Calculated properties

With HSE06-D3(BJ)//r²SCAN+rVV10, we obtain for the reaction O-H* + O-SiH2(NEt2)* → (O)2SiH2* + HNEt2 (later ligand exchange; following O-H* + SiH2(NEt2)2 → O-SiH2(NEt2)* + HNEt2; the grafted Si is bonded to one O of the surface) on amorphous SiO2 with 4.1 OH per nm² (1.45 nm² cell) (remark: not checked against measurements; may be largely strain; one patch of a glass that a learned potential made) an energy of reaction to the separated products of 0.33 eV, a ΔE_r to the adsorbed product state, prior to desorption of -0.25 eV and a desorption energy of the gaseous product of 0.58 eV.